First-principles data

Compound; Space group; Method; Volume [Å³ per atom]
LaAgSeTe; R3̄m; HSE06; 29.7